DFT results

Crystal  Symmetry  Functional  Remark  Excess enthalpy over a mechanical mixture of P63/mmc GaS and P63/mmc InS [meV/atom]
ordered In0.875Ga0.125S  No. 8  HSE06+D3(BJ)  doubtful: it includes the strain energy of another functional's geometry  10.44